Simulation summary

Within ωB97M-V//ωB97X-D3(BJ), the gas-phase oxidative addition RhH(CO)3 + CH3OH → RhH2(CH3O)(CO)3 (remark: this method missed its lab check on activation energies) is found to have an activation enthalpy at 298 K (from separated reactants, singlet path) of 150.9 kJ/mol.

Within PW6B95-D3(BJ)//ωB97X-D3(BJ), the gas-phase reaction MoCp2 + SiF(OH)(OSiH3)2 → MoH(OSiF(OSiH3)2)Cp2 (second reactant: a molecular model of a silanol beside a fluoride; surface modeled: silica) (remark: not checked against measurements) is found to have an activation enthalpy at 298 K (from separated reactants, triplet path) of 58.5 kJ/mol.

the gas-phase protolysis Nb((CH3)3CN)(N(CH3)2)3 + CH3CH(CH3)OH → Nb(CH3CH(CH3)O)((CH3)3CN)(N(CH3)2)2 + HN(CH3)2 was studied in ωB97M-V//ωB97X-D3(BJ) (remark: this method missed its lab check on activation energies), where its activation enthalpy at 298 K (from separated reactants, singlet path) equals -27.7 kJ/mol.

Within r2SCAN-D4//ωB97X-D3(BJ), the reaction of HfI4 with SiH2Cl2 to form Hf(SiHCl2)I3 and HI in the gas phase (remark: not checked against measurements; the saddle lies below the separated products) is found to have an activation enthalpy at 298 K (from separated reactants, singlet path) of 176.4 kJ/mol.

Within PW6B95-D3(BJ)//ωB97X-D3(BJ), the gas-phase oxygen transfer NbHCp2 + N2O → NbH(O)Cp2 + N2 (remark: the same calculation in ωB97M-V missed its lab check on activation energies; a far lower saddle may exist) is found to have an activation enthalpy at 298 K (from separated reactants, singlet path) of -56.6 kJ/mol.

Within ωB97M-V//ωB97X-D3(BJ), the gas-phase reaction MoCp2 + Si(OH)(NH2)3 → MoH(OSi(NH2)3)Cp2 (second reactant: a molecular model of a silanol on nitride; surface modeled: silicon nitride) (remark: not checked against measurements) is found to have an activation enthalpy at 298 K (from separated reactants, singlet path) of 41.1 kJ/mol.

Within ωB97M-V//ωB97X-D3(BJ), the gas-phase reaction Ru(CH3O)F4 + CH3OH → Ru(CH3O)2F3 + HF (remark: this method missed its lab check on activation energies; spin-contaminated) is found to have an activation enthalpy at 298 K (from separated reactants, doublet path) of -22.5 kJ/mol.

Within r2SCAN-D4//ωB97X-D3(BJ), the gas-phase protolysis Si(CH3)(N(CH3)2)(OCH3)2 + CH3OH → Si(N(CH3)2)(OCH3)3 + CH4 (remark: the same calculation in ωB97M-V missed its lab check on activation energies) is found to have an activation enthalpy at 298 K (from separated reactants, singlet path) of 144.7 kJ/mol.

Within ωB97M-V//ωB97X-D3(BJ), the gas-phase abstraction Rh(EtCp)(CO)2 + Br → Rh(cyclo[C(CHCH3)CHCHCHCH])(CO)2 + HBr (remark: this method missed its lab check on activation energies; the saddle lies below the separated products) is found to have an activation enthalpy at 298 K (from separated reactants, doublet path) of 1.0 kJ/mol.

Within PBE0-D3(BJ)//ωB97X-D3(BJ), the gas-phase protolysis MoH2(EtCp)2 + N2H4 → MoH(NH2NH)(EtCp)2 + H2 (remark: the same calculation in ωB97M-V missed its lab check on activation energies) is found to have an activation enthalpy at 298 K (from separated reactants, singlet path) of 234.7 kJ/mol.

the vapor-phase conversion of GeH4 and TiCl4 into GeH3Cl and TiHCl3 by exchange of ligands was studied in ωB97M-V//ωB97X-D3(BJ) (remark: not checked against measurements), where its activation enthalpy at 298 K (from separated reactants, singlet path) equals 142.0 kJ/mol.

the gas-phase abstraction MoHCp(CO)3 + CH3 → MoCp(CO)3 + CH4 was studied in PBE0-D3(BJ)//ωB97X-D3(BJ) (remark: the same calculation in ωB97M-V missed its lab check on activation energies), where its activation enthalpy at 298 K (from separated reactants, doublet path) equals -6.6 kJ/mol.

the gas-phase reaction SiHCl(OH)2 + H2O → SiH(OH)3 + HCl was studied in PW6B95-D3(BJ)//ωB97X-D3(BJ) (remark: the same calculation in ωB97M-V missed its lab check on activation energies), where its activation enthalpy at 298 K (from separated reactants, singlet path) equals 55.1 kJ/mol.

Within PBE0-D3(BJ)//ωB97X-D3(BJ), the formation of Ta(SiH3NC(CH3)3)(N(CH3)2)3(SiH3) from Ta((CH3)3CN)(N(CH3)2)3 and Si2H6 in the gas phase (remark: not checked against measurements; a lower saddle may exist) is found to have an activation enthalpy at 298 K (from separated reactants, singlet path) of 110.8 kJ/mol.

Within r2SCAN-D4//ωB97X-D3(BJ), the ligand-exchange channel of the gas-phase W(CH3)6 + SiH3N(CH3)2 reaction leading to W(N(CH3)2)(CH3)5 + SiH3CH3 (remark: not checked against measurements) is found to have an activation enthalpy at 298 K (from separated reactants, singlet path) of 150.2 kJ/mol.

the vapor-phase abstraction reaction of SiH(CH3)3 with chlorine atoms producing Si(CH3)3 and HCl was studied in PW6B95-D3(BJ)//ωB97X-D3(BJ) (remark: the same calculation in ωB97M-V missed its lab check on activation energies; the saddle lies below the separated products), where its activation enthalpy at 298 K (from separated reactants, doublet path) equals -72.0 kJ/mol.

the gas-phase protolysis Ti(CH3)(NH2)Cp2 + NH3 → Ti(NH2)2Cp2 + CH4 was studied in ωB97M-V//ωB97X-D3(BJ) (remark: this method missed its lab check on activation energies), where its activation enthalpy at 298 K (from separated reactants, singlet path) equals 155.7 kJ/mol.

the gas-phase oxygen transfer RhH(CO)3 + N2O → RhH(O)(CO)3 + N2 was studied in PBE0-D3(BJ)//ωB97X-D3(BJ) (remark: the same calculation in ωB97M-V missed its lab check on activation energies; part of the path wasn't followed, so the barrier may be higher; a far lower saddle may exist), where its activation enthalpy at 298 K (from separated reactants, singlet path) equals 213.7 kJ/mol.

Within PW6B95-D3(BJ)//ωB97X-D3(BJ), the gas-phase protolysis NbH3Cp2 + N2H4 → NbH3(NH2NH)Cp + CpH (remark: the same calculation in ωB97M-V missed its lab check on activation energies) is found to have an activation enthalpy at 298 K (from separated reactants, singlet path) of 132.3 kJ/mol.

Within ωB97M-V//ωB97X-D3(BJ), the gas-phase protolysis SiH(CH3)(OH)2 + H2O → SiH(OH)3 + CH4 (remark: this method missed its lab check on activation energies) is found to have an activation enthalpy at 298 K (from separated reactants, singlet path) of 150.7 kJ/mol.

the reaction of MoBr4 with SiH2Cl2 to form Mo(SiHCl2)Br3 and HBr in the gas phase was studied in ωB97M-V//ωB97X-D3(BJ) (ωB97X-V for some structures) (remark: not checked against measurements), where its activation enthalpy at 298 K (from separated reactants, triplet path) equals 136.4 kJ/mol.

the ligand-exchange channel of the gas-phase VCl4 + SiH3N(CH3)2 reaction leading to V(N(CH3)2)Cl3 + SiH3Cl was studied in PW6B95-D3(BJ)//ωB97X-D3(BJ) (remark: not checked against measurements), where its activation enthalpy at 298 K (from separated reactants, doublet path) equals 15.7 kJ/mol.

the gas-phase ligand exchange VCl4 + SiH(CH3)3 → VHCl3 + SiCl(CH3)3 was studied in PBE0-D3(BJ)//ωB97X-D3(BJ) (remark: not checked against measurements), where its activation enthalpy at 298 K (from separated reactants, doublet path) equals 65.9 kJ/mol.

Within r2SCAN-D4//ωB97X-D3(BJ), the gas-phase protolysis Ni(CH2CHCH2)Cp + CH3CH(CH3)OH → Ni(CH3CH(CH3)O)Cp + CH3CHCH2 (remark: the same calculation in ωB97M-V missed its lab check on activation energies; spin-contaminated) is found to have an activation enthalpy at 298 K (from separated reactants, singlet path) of 55.8 kJ/mol.